Calculated properties

wurtzite ZnO (space group P63mc), Ga on Zn's site next to a vacancy of Zn, charge 0, spin 1/2, about C1 symmetry, nucleus: Zn with 4 O at 1.97 to 1.98 Å, 3.55 Å from the atom with the most spin
functional: HSE06
quadrupole coupling eQVzz/h of ⁶⁷Zn: -1.15 MHz
field-gradient asymmetry η: 0.55
net spin on the atom (in its Voronoi cell): -0.001 electrons
net p spin on the atom (in its PAW sphere): -0.001 electrons
net d spin on the atom (in its PAW sphere): 0.001 electrons

NiAl (nickel monoaluminide) (space group Pm3̄m, no. 221), free-standing 0.61 nm thick (110) film, 3 atomic layers, 300 K, current along [001]
functional: RPBE on rescaled r2SCAN geometries
remark: not checked against measurements
ballistic conductance per width (Fermi level shifted by -0.2 eV): 7.80 G₀/nm
ballistic conductance per width (Fermi level shifted by -0.1 eV): 8.10 G₀/nm
ballistic conductance per width (Fermi level shifted by +0.1 eV): 9.70 G₀/nm
ballistic conductance per width (Fermi level shifted by +0.2 eV): 8.96 G₀/nm

reaction Co(iPr-dad)2* → Co(iPr-dad)* + iPr-dad* on Al/Co-terminated CoAl(110), iPr-dad: 1,4-diisopropyl-1,4-diazabutadiene
functional: rev-vdW-DF2
remark: this method missed its lab check; DFT didn't follow the whole path
activation barrier from the adsorbed reactant: 0.69 eV
energy of the transition state relative to the gas-phase reactant: -1.39 eV

a shorted capacitor of polar (Pca21) Hf0.5Zr0.5O2 (001) between Ti-ended TiN(111) electrodes, 8 cation planes thick, ordered alloy, at +2% biaxial strain, rock-salt TiN strained to fit the film, abrupt single-domain model, polarization counted from cubic fluorite, at the interface that the polarization points toward
functional: r2SCAN+rVV10
remark: not checked against measurements; the film reconstructed here
distance from the film's outermost cations to the electrode's first plane: 2.60 Å
buckling of the electrode's first plane: 0.25 Å
Bader charge of the nearer half of the electrode: 5.99 e/nm²
mean Bader charge of the film's outermost O: -1.40 e
greatest height of the film's O beyond its outermost cations: 1.53 Å

Pt₅AlP (space group P4/mmm, no. 123), r2SCAN structure
functional: r2SCAN
mean Fermi velocity: 7.58 ×10⁵ m/s

an O vacancy in amorphous In-Zn oxide (In:Zn = 1:1), 162-atom sample no. 1, Fermi level at the conduction band minimum, against ½O2
functional: DD-PBE0
remark: a learned potential made the glass; not checked against measurements; corrected for the glass's own relaxation
formation energy at the most stable site (charge +2): 2.30 eV

amorphous multicomponent oxide with In, Ga and Zn cations in a mole ratio of 1:4:1, O atom (neighbours Ga at 1.87 Å (which has 4 O), Zn at 1.92 Å (3 O), Ga at 2.08 Å (5 O), Zn at 2.36 Å (4 O); 3.15 Å from the defect) at an O vacancy holding one H (charge 0; as H on metal; the missing O was bonded to 2 Ga and 1 Zn; nearest metals Ga at 1.7 Å, Ga at 2.0 Å, Zn at 2.2 Å, Ga at 3.3 Å and Ga at 3.3 Å)
functional: LAK on r2SCAN geometries
remark: not checked against measurements; a learned potential made the glass; it may ionize in a larger cell; this form is never the stable one in HSE06
isotropic ¹⁷O hyperfine coupling: -78.5 MHz
principal ¹⁷O hyperfine value (smallest in size): -69.5 MHz
principal ¹⁷O hyperfine value (middle in size): -70.2 MHz
principal ¹⁷O hyperfine value (largest in size): -95.8 MHz

aniline adsorbed on β-Si3N4(0001) with 6.0 OH and 6.0 NH per nm², coverage 0.67 per nm², intact
functional: rev-vdW-DF2//r2SCAN+rVV10
remark: not checked against measurements; the surface is metastable, as it has a lower form
adsorption energy (negative if bound): -0.69 eV

low quartz (silicon dioxide), (Hᵢ–Sn(Si)) defect complex, charge 0, spin 1/2, about C1 symmetry, nucleus: O with 2 Si at 1.62 Å, 2.97 Å from the atom with the most spin
functional: HSE06
isotropic ¹⁷O hyperfine coupling a: -54.3 MHz
axial ¹⁷O hyperfine coupling b (A∥ = a + 2b): -6.78 MHz
quadrupole coupling eQVzz/h of ¹⁷O: -5.45 MHz
field-gradient asymmetry η: 0.28
net spin on the atom (in its Voronoi cell): 0.077 electrons
net s spin on the atom (in its PAW sphere): 0.006 electrons

the gas-phase reaction HfCl4 + SiH(NH2)3 → HfHCl3 + SiCl(NH2)3, second reactant: a molecular model of a hydride on nitride; surface modeled: silicon nitride
functional: ωB97X-D3(BJ)
remark: another of the model's groups binds in the highest saddle, which may lie too low
activation entropy at 298 K and 1 bar (from separated reactants, singlet path): -188.0 J/(mol K)
zero-point contribution to the activation enthalpy (from separated reactants, singlet path): 6.9 kJ/mol

gas-phase reaction [ZnH(SH)]2 → 2 ZnH(SH)
functional: ωB97M(2)//PBE0-D3(BJ)
remark: not checked against measurements
dissociation enthalpy at 298 K: 86.2 kJ/mol

B4-type AlN with 25% of its cation sites occupied by Y, columnar dopant ordering along the c axis, stress-free, Al36Y12N48 cell, lowest unconstrained path found for polarization reversal in 48 formula units
functional: r2SCAN+rVV10
volume per cation site (at the transition state): 24.29 Å³
c/a ratio (at the transition state): 1.567
calculated band gap (at the transition state): 3.12 eV

Cl_O defect in a-In-Zn-O (In/Zn = 2/1), mean over sites, Fermi level at the conduction band minimum, against ½Cl2 and ½O2
functional: HSE06
remark: a learned potential made the glass; not checked against measurements; the sites that gave a value needn't be typical; some sites trap no further electrons; some of its traps are shallow in r2SCAN, and may ionise in a larger cell
formation energy (charge -1): 3.02 eV

aqueous conversion of [WO(H2PO4)2(OH)2(H2O)] (distorted octahedral, singlet, ligand bound by 2 phosphoryl O, protonated at phosphoryl O ×4) to [WO2(H2PO4)(H3PO4)(OH)(H2O)] (octahedral, singlet, ligand bound by 2 phosphoryl O, protonated at phosphoryl O ×5), balanced by liquid water; ligand, in any protonation state: phosphate
functional: LC-ωPBE-D3(BJ)/SMD//B3LYP-D4 with no outer waters
remark: not checked against measurements
standard Gibbs energy change at 25 °C: -2.2 kJ/mol

ReO₂⁻ + H dissociation channel of electron attachment to an isolated ReO₂H molecule
functional: ωB97M-V//ωB97X-D3(BJ)
remark: not checked against measurements; a ground state's spin is unsure
thermochemical threshold energy at 0 K: 0.72 eV

gaseous PPhCl2
functional: PBE0-D3(BJ)
P-C distance (centre to ligand): 1.816 Å
P-Cl distance (centre to ligand): 2.064 Å
intrinsic atomic orbital charge on the central P: 0.67 e
Bader charge on the central P: 1.63 e

short-circuited SrVO₃/PbZr₀.₅Ti₀.₅O₃/SrVO₃ (001) capacitor with a tetragonal P4mm film and VO₂-terminated electrodes, 17 cation planes thick, ending in PbO, ordered alloy, cubic perovskite SrVO3 strained to fit the film, abrupt single-domain model
functional: PBEsol on r2SCAN+rVV10 geometries
remark: not checked against measurements; sensitive to spin; a band edge is near the Fermi level in r2SCAN+rVV10, so carriers may spill into the film
out-of-plane electric field in the film (negative if it opposes the polarization): -3.2 MV/cm

perovskite SrTiO₃/CaTiO₃ (111) superlattice, 2 and 2 cation planes in turn, stress-free, space group P1
functional: r2SCAN+rVV10
remark: not checked against measurements
largest displacement of O from its ideal site: 0.42 Å

a free-standing (001) film of 6 cation layers cut from brookite (Pbca) TiO2, indexed on a 9.2 × 5.4 × 5.1 Å cell, with 3 H2O taken up on each face per 50 Å² cell
functional: r2SCAN+rVV10
remark: not checked against measurements
surface stress along the cell's 5.44 Å edge (positive if tensile): 0.66 N/m
surface stress perpendicular to the cell's 5.44 Å edge (positive if tensile): 0.59 N/m
magnitude of the shear surface stress along the cell's 5.44 Å edge: 0.68 N/m

freestanding monolayer h-BN with O substituted at the B site
functional: rev-vdW-DF2
remark: the same atoms are lower as another defect; such values missed their lab check
transition level above valence band (+1/0): -0.29 eV
transition level relative to the vacuum level (+1/0): -6.26 eV
transition level above valence band (0/-1): 2.67 eV
transition level relative to the vacuum level (0/-1): -3.31 eV

Langmuir–Hinshelwood step N(CH₃)₂* + HCOOH* → HN(CH₃)₂* + HCOO* on Mo(111)
functional: optB88-vdW//rev-vdW-DF2
remark: the same calculation in rev-vdW-DF2 missed its lab check
activation barrier from the separately adsorbed reactants: 0.32 eV

Langmuir–Hinshelwood step WO₂Cl₂* + AlH₃* → AlH₃Cl* + WO₂Cl* on W(110)
functional: RPBE//rev-vdW-DF2
remark: this method puts whole depositions too far uphill; a pose with a barely broken bond is lower
reaction energy (each species adsorbed separately): -1.04 eV

reaction RhO(EtCp)* → RhO* + (EtCp)* on Rh(211)
functional: harmonic transition-state theory on r2SCAN+rVV10//rev-vdW-DF2
remark: the same calculation in rev-vdW-DF2 missed its lab check on barriers; the saddle has no imaginary mode on a rigid slab; the barrier may be far too high, as the path may not begin at the reactant's lowest pose; the slab's lower magnetic state isn't used
log10 of the backward rate constant in s⁻¹ (300 °C, per site at unit coverages): 9.9

Be (beryllium) (space group P6₃/mmc, no. 194), cleavage on the (01-12) plane, cut between atomic planes 0.44 Å apart, reconstructed in a cell of 2.26 × 10.60 Å
functional: r2SCAN
remark: not checked against measurements
relaxed work of separation (both faces together, for the lowest structure found in r2SCAN): 4.39 J/m²

the aqueous cleavage of the Si-N bond of Si(NH2)3-N(SiH3)2 (a cluster model of silicon nitride) by F⁻ with NH4⁺, 3 further explicit waters, etchant at 1 mol/L, its parts already together, associative path
functional: ωB97M-V/SMD//B3LYP-D4
remark: this method missed its lab check
Gibbs energy of the third intermediate relative to the separated reactants (adduct, 25 °C): -19.5 kJ/mol
Gibbs energy of the fourth transition state relative to the separated reactants (Si-N breaks, 25 °C): 50.4 kJ/mol
Gibbs energy of the product complex relative to the separated reactants (25 °C): -41.7 kJ/mol

β-silicon carbide, point defect Ti(Si), neutral, 1e20 defects/cm³
functional: HSE06 (partly with r2SCAN force constants) + T-matrix and Boltzmann transport
remark: the same calculation in r2SCAN missed its lab check; from a small supercell, whose images affect the defect strongly
mean phonon-defect scattering rate from the mass change alone (2 THz): 0.035 ns⁻¹
mean phonon-defect scattering rate from the mass change alone (3 THz): 0.20 ns⁻¹
mean phonon-defect scattering rate from the mass change alone (4 THz): 0.79 ns⁻¹
mean phonon-defect scattering rate from the mass change alone (6 THz): 8.1 ns⁻¹
mean phonon-defect scattering rate from the mass change alone (8 THz): 53 ns⁻¹
mean phonon-defect scattering rate from the mass change alone (12 THz): 32 ns⁻¹

Cu2O(100) with 5.6 bridging OH per nm² (a model of copper's native oxide), carrying the product of O-H* + RuO4 → O-RuO3(OH)*, reaction RuO3(OH)* + H2 → RuHO3* + H2O, 1.43 nm² cell, gas at 10 Pa
functional: transition-state theory on optB88-vdW//r2SCAN+rVV10
remark: not checked against measurements; a higher saddle may lie on the way; a lower path may exist; a spin crossing wasn't calculated; its electronic state is in doubt; the precursor's own reaction is doubtful; with estimated vibrations
log10 of the net rate per site in s⁻¹, ignoring competing reactions (150 °C): -12.2
log10 of the net rate per site in s⁻¹, ignoring competing reactions (250 °C): -9.3
log10 of the net rate per site in s⁻¹, ignoring competing reactions (350 °C): -7.4
log10 of the net rate per site in s⁻¹, ignoring competing reactions (450 °C): -6.0

gas-phase reaction Ir(acac)3 + HF → IrF(acac)2 + Hacac, acac: acetylacetonato
functional: r2SCAN-D4//PBE0-D3(BJ)
remark: not checked against measurements
reaction enthalpy at 298 K: 171.8 kJ/mol

clean Cu(111), band of the C-C stretch of CH bonded to two C (mixed with the bend of CH bonded to two C; the highest in wavenumber of 3 such; 2 modes per cell) at the reacting site after the step aniline → NHPh* + H* (aniline dissociates at a bond to H), 0.9 nm² cell
functional: rev-vdW-DF2
remark: not checked against measurements; the product may have lower forms
infrared intensity (per cell, field normal to the surface): 2.9 km/mol

amorphous HfO₂ with 6.7 OH/nm², reaction O-H* + Ru(EtCp)2 → O-Ru(EtCp)* + EtCpH (Ru(EtCp)2 = bis(ethylcyclopentadienyl)ruthenium) at a full inhibitor layer of butylphosphonic acid (bound by BuPO3H2 + OH* → PC4H10O3* + H2O; 3.3 per nm²), 1.19 nm² cell, gas at 10 Pa
functional: transition-state theory on ωB97M-V//r2SCAN+rVV10
remark: not checked against measurements; one patch of a glass that a learned potential made; with estimated vibrations
log10 of the net rate per site in s⁻¹, ignoring competing reactions (150 °C): -36.8
log10 of the net rate per site in s⁻¹, ignoring competing reactions (250 °C): -30.1
log10 of the net rate per site in s⁻¹, ignoring competing reactions (350 °C): -25.5

(2×1)-reconstructed Si₀.₅Ge₀.₅(100) with each dimer atom capped by a single H, C atom (in C6H18N3Zr; bonded to 3 H and N; one of 6 alike) of the adsorbed product of the step Si-H* + Zr(NMe2)4 → Si-Zr(NMe2)3* + HNMe2, coverage 0.82 per nm²
functional: HSE06 ΔSCF on r2SCAN+rVV10 geometries
remark: its lab check passed, but had no case like this; one random arrangement of the alloy; the product may have lower forms
core-level C 1s binding energy (from the vacuum level of the adsorbate-free surface, calibrated to one measured line): 290.89 eV

otherwise hydrogen-covered silicon (110) face, band of the Si-H stretch of SiH bonded to three Si (one mode per cell) at the reacting site before the step SiH2Cl2(g) → SiHCl2* + H* (at two bonded surface atoms (bare Ge and bare Ge)), 1.3 nm² cell
functional: PBEsol
remark: not checked against measurements
infrared intensity (per cell, field normal to the surface): 9.7 km/mol